DFT results

| Compound | Symmetry | System | Functional | Remark | Result |
|---|---|---|---|---|---|
| amorphous form of InGaZnO4 | - | O atom (bonded to 2 In and 1 Ga; 3.29 Å from the defect) at an O vacancy holding one H (charge +1; as H on metal; the missing O was bonded to 2 In and 1 Zn; nearest metals In at 2.0 Å, In at 2.2 Å, Zn at 2.6 Å, Ga at 3.4 Å and Ga at 3.6 Å) | r²SCAN | such values missed their lab check; a learned potential made the glass; includes a lasting rearrangement of the glass | ¹⁷O quadrupolar coupling constant C_Q 3.67 MHz; η (EFG) 0.53 |
| Zr5ZnSn3 | P63/mcm | structure optimized with r2SCAN | r2SCAN + spin-orbit coupling | - | ρλ along the a axis at constant λ 40.7 ×10⁻¹⁶ Ω m²; (ρ₀λ)_c, constant mean free path 11.4 ×10⁻¹⁶ Ω m²; ρλ product (constant mean free path, from the direction-averaged conductivity) 21.9 ×10⁻¹⁶ Ω m² |
| wurtzite Al0.75Sc0.25N with Zr on 6.25% of the cation sites and compensating vacancies on 2.08% of the cation sites | - | stress-free, one quasi-random Al32Sc12Zr3N48 cell | HSE | the same calculation in r2SCAN+rVV10 missed its lab check | ordinary component of the high-frequency dielectric tensor, E ⊥ c 4.80; out-of-plane optical dielectric constant (parallel to c) 5.05 |
| transition state of the gas-phase silylation MoH2Cp2 + Si2H6 → MoH(SiH3)Cp2 + SiH4 | - | singlet PES | ωB97X-D3(BJ) | - | Mo···H separation in the bond undergoing cleavage 1.74 angstrom; Mayer bond order of the scissile molybdenum–hydrogen bond 0.44; silicon–silicon separation in the breaking bond 2.70 angstrom; Mayer bond order of the scissile Si–Si bond 0.55; incipient Mo–Si bond distance 2.76 angstrom; Mayer bond order (MBO) of the Mo–Si bond being formed 0.58 |
| zinc-blende GaP | F-43m | vacancy–vacancy complex (V_Ga–V_P), charge -3, spin 1/2, about Cs symmetry, nucleus: P with 4 Ga at 2.34 to 2.42 Å, 5.77 Å from the atom with the most spin, mean of 2 alike | PBEsol on HSE06 geometries | - | spin density integrated over the atom's Voronoi cell 0.034 electrons |
| the reaction CH3NH2* → CH3NH* + H* on Ru(10-11) | - | - | rev-vdW-DF2 | not checked against measurements | energy change of the surface reaction, each species adsorbed on its own -0.46 eV |
| adsorbed HCl on clean TaC(100) | - | molecular adsorption, coverage 0.78 nm⁻² | r2SCAN+rVV10 | at best metastable, as a reacted form is lower in r2SCAN+rVV10 | shortest non-bonded adsorbate H to surface C distance 1.90 angstrom; largest Δr(Cl–H) upon adsorption 0.054 angstrom |
| Σ37 (610)[001] symmetric tilt grain boundary in rock-salt MgO | - | - | r²SCAN | - | shortest distance between two magnesium atoms 2.79 angstrom; smallest Mg-O interatomic separation 1.90 angstrom; shortest distance between two oxygen atoms 2.79 angstrom |
| N_O in amorphous In-Ga-Zn-O (In:Ga:Zn = 10:1:1) | - | where the host O had bonds of 1.83 Å to Ga, 1.94 Å to Zn and 2.13 Å to In | HISS | a learned potential made the glass; not checked against measurements, and a related check on crystals missed; a single hole may be bound too weakly; one site in one model; may include the glass's own relaxation | effective U of the defect 0.83 eV |
| polar orthorhombic (Pca21) ZrO2 with Sn on 18.8% of the cation sites | - | stress-free, one quasi-random Zr26Sn6O64 cell, single domain, axis 1 the long one and 3 along the polarization as counted from fluorite | GGA-PBEsol | not checked against measurements | piezoelectric strain coefficient d33,f of a laterally clamped film, along c -8.14 pm/V |
| dangling bond on an N atom bonded to two Si, near the Si2N2O–Si(001) interface | - | 4.6 Å into the amorphous Si2N2O from interface 1, total charge 0, reaction: N-H → bare N + H on a nearby anion | r²SCAN | one path at one site in one model; not checked against measurements | forward barrier height 2.74 eV; reverse activation energy 0.78 eV; energy change of the reaction (products minus reactants) 1.96 eV |
| interstitial Cu in amorphous As2Se3 | - | defect charge -1, EF at mid-gap, mean over cells (lowest-energy site in each) | HSE06 on r2SCAN geometries | not checked against measurements; a learned potential made the glass; the guest binds to a flaw of the glass in some cells | solution energy (atomic Cu reference) -3.29 eV |
| Lu2Ni2Al | Immm | structure optimized with r2SCAN, axes chosen so that c > b > a | r2SCAN + spin-orbit coupling | - | ρλ along the a axis at constant λ 9.26 ×10⁻¹⁶ Ω m²; resistivity–mean free path product for transport along b, constant-λ approximation 28.7 ×10⁻¹⁶ Ω m²; (ρ₀λ)_c, constant mean free path 13.4 ×10⁻¹⁶ Ω m²; ρλ product (constant mean free path, from the direction-averaged conductivity) 13.8 ×10⁻¹⁶ Ω m² |
| elementary step RuHCl(CO)3* + * → RuCl(CO)3* + H* on RuAl(100) with Al termination | - | - | rev-vdW-DF2 | this method puts whole depositions too far uphill | energy change of the surface reaction, each species adsorbed on its own -0.08 eV |
| reaction of NbO(OH)2–ONbO(OH)2 (model compound for Nb2O5) with HF and the H3O⁺ ion that cleaves the Nb–O linkage in water | - | pathway with the new ligand coordinating to the metal first, 3 additional explicit waters, preformed etchant complex at 1 mol/L | ωB97M-V/SMD//B3LYP-D4 | this method missed its lab check; includes the metal's uptake of water; the metal may hold too few waters; forms with a further bridge, which can be much lower, were left out | ΔGRC relative to isolated reactants (T = 25 °C) -37.3 kJ/mol; free energy of TS1 (Nb–F formation with H transfer) relative to the isolated reactants at 25 °C -13.5 kJ/mol; free energy at 25 °C of the intermediate with the bond unbroken and a new non-aqua ligand on the metal centre, relative to the isolated reactants -77.4 kJ/mol; relative free energy of TS2 at 25 °C (Nb-O cleavage, separated reactants taken as zero) -43.9 kJ/mol; Gibbs free energy of the product complex relative to the separated reactants at 25 °C -61.3 kJ/mol |
| α-quartz SiO2 | - | Se at the O position (Se_O) | DD-RSH-CAM | - | closest selenium–oxygen distance, charge state +2 1.86 angstrom; Se displacement from the ideal lattice site, charge state +2 1.10 angstrom; closest selenium–silicon distance, charge state +1 2.28 angstrom; Se displacement from the ideal lattice site, charge state +1 0.75 angstrom; closest selenium–silicon distance, charge state 0 2.18 angstrom; Se displacement from the ideal lattice site, charge state 0 0.76 angstrom |
| the aqueous oxidation of the Ge-Si bond of Ge(GeH3)(SiH3)(OH)-SiH3 (a cluster model of SiGe) by peracetic acid | - | 3 further explicit waters, etchant at 1 mol/L, multistep oxidation | LC-ωPBE-D3(BJ)/SMD//B3LYP-D4 | this method missed its lab check; in ωB97M-V/SMD it lies below a neighboring minimum, so is no barrier from that side | G(TS2) − G(separated reactants) for H transfer at 25 °C 71.8 kJ/mol |
| a-InGaZnO (In:Ga:Zn = 2:3:1) | - | Zn atom (bonded to 3 O and 1 H; to 4 O without the defect; 2.25 Å from the defect) at an O vacancy holding two H (charge 0; as two H on metals; the missing O was bonded to 2 In, 1 Ga and 1 Zn; nearest metals In at 1.8 Å, Ga at 2.1 Å, Zn at 2.4 Å, In at 2.4 Å and In at 3.4 Å) | LAK on r2SCAN geometries | such values missed their lab check; a learned potential made the glass | zinc-67 quadrupolar coupling C_Q 44.5 MHz |
| Rh4Pb5 | Fmmm | structure optimized with r2SCAN, axes chosen so that c > b > a | LAK | - | vF (Fermi-surface average) 4.79 ×10⁵ m/s |
| hydroxylated (-111) surface of monoclinic HfO2 with 2.3 terminal and 2.3 bridging OH groups per nm² | - | adsorbed product of the step (O)2Hf(NMe2)2* + H2O → (O)2Hf(NMe2)(OH)* + HNMe2 (earlier: Hf(NMe2)4 binds at O-H and loses NMe2 as HNMe2, then the grafted group loses NMe2 as HNMe2 to another O-H), 0.76 nm⁻² coverage | r2SCAN on r2SCAN+rVV10 geometries | the product may have lower forms | adsorbate-induced vacuum level shift relative to the adsorbate-free surface -0.36 eV |
| a-InGaZnO (In:Ga:Zn = 2:1:1) | - | O atom (bonded to 3 In and 1 Zn; 3.27 Å from the defect) at interstitial H (charge +1; as a hydroxyl; nearest metals Ga at 2.5 Å, In at 2.6 Å, In at 2.6 Å, Zn at 2.8 Å and In at 2.9 Å) | r²SCAN | such values missed their lab check; a learned potential made the glass | ¹⁷O quadrupolar coupling constant C_Q -3.64 MHz; η (EFG) 0.29 |
| HCOOH/hydroxylated α-Al2O3(0001), bridging OH density 15.3 nm⁻² | - | molecular adsorption, coverage 0.73 nm⁻² | rev-vdW-DF2//r2SCAN+rVV10 | not checked against measurements | E_ads (negative for stable adsorption) -0.97 eV |
| bare W(110) surface | - | N atom (in C8H24N4Ta; bonded to 2 C and Ta) of reacted Ta(NMe2)5 (split into C8H24N4Ta (on W) and C2H6N (on W)), 0.88 nm⁻² coverage | r2SCAN+rVV10 | other products may be lower | minimum N–C bond length 1.44 angstrom; longest N-C bond distance 1.45 angstrom; d(N–Ta) 2.05 angstrom; vertical position with respect to the top non-H surface atom prior to adsorption 4.1 angstrom |
| In4AsP3 | P-43m | interstitial B, an ordered alloy | DD-RSH-CAM + a hydrogenic model with r2SCAN's band mass | a lower state may be missing; this method missed its lab check | (0/+) defect level above the top of the valence band 1.18 eV; (0/+) defect level below the bottom of the conduction band 0.00 eV |